First-principles data

hexagonal NaCaLuH6 in P-6, #174, -0.5% biaxial strain in the (0001) plane | r²SCAN | frequency of the lowest Γ-point optical mode (negative values denote imaginary frequencies) 46.33 cm-1 | mean electronic dielectric constant ε∞ 4.211 | long-wavelength index of refraction (isotropic average) 2.052 | ne − no 0.036
tetragonal Hf2Zr3In in P4/mmm, #123 | GGA-PBEsol | frequency of the lowest Γ-point optical mode (negative values denote imaginary frequencies) 54.43 cm-1 | phonon-limited in-plane resistivity ρab at 300 K 49.31 micro-ohm cm | ρc (phonon-limited, 300 K) 76.11 micro-ohm cm | λ 0.927 | electron mean free path λ (300 K) 2.382 nm
CdSiP2 chalcopyrite, -1% biaxial strain in the (100) plane | GGA-PBEsol | frequency of the lowest Γ-point optical mode (negative values denote imaginary frequencies) 62.56 cm-1
rhombohedral BiGeTe2 in R-3m, #166 | HSE | frequency of the lowest Γ-point optical mode (negative values denote imaginary frequencies) 21.99 cm-1
Pd3In in Pm-3m, +2% uniaxial strain along [001] | optB88-vdW | frequency of the lowest Γ-point optical mode (negative values denote imaginary frequencies) 106.7 cm-1
trigonal GaIn3As4 in P-3m1, #164 | r²SCAN | frequency of the lowest Γ-point optical mode (negative values denote imaginary frequencies) 37.37 cm-1
tetragonal NbAu in P4/mmm, #123 | PET-OMat-S (machine-learned potential) | frequency of the lowest Γ-point optical mode (negative values denote imaginary frequencies) 119.6 cm-1
rhombohedral SrCu2Zn in R-3m, #166 | SevenNet-l3i5 (machine-learned potential) | frequency of the lowest Γ-point optical mode (negative values denote imaginary frequencies) 62.45 cm-1
tetragonal HfZrRu2Sb2 in P-4m2, #115 | HSE | frequency of the lowest Γ-point optical mode (negative values denote imaginary frequencies) 78.97 cm-1
NaBiSe2 in R-3m | HSE | frequency of the lowest Γ-point optical mode (negative values denote imaginary frequencies) 62.29 cm-1
tetragonal Ta2Cu in I4/mmm, #139 | N12 | frequency of the lowest Γ-point optical mode (negative values denote imaginary frequencies) 110.6 cm-1
tetragonal FeCuN in P4/nmm, #129 | GGA-PBEsol | frequency of the lowest Γ-point optical mode (negative values denote imaginary frequencies) 59.87 cm-1